Simulation summary

With HSE06 on r2SCAN geometries, we obtain for an O atom (bonded to 2 In and 2 Zn; 3.82 Å from the defect) at interstitial H (charge -1; as H on metal; nearest metals Ga at 1.6 Å, Ga at 1.8 Å, Ga at 2.6 Å, Zn at 2.7 Å and Zn at 3.4 Å) in reduced-density amorphous InGaZnO₄ (ρ = 5.24 g cm⁻³) (remark: such values missed their lab check; a learned potential made the glass; usually not the lowest form at this charge) a quadrupole coupling C_Q of ¹⁷O of 2.61 MHz.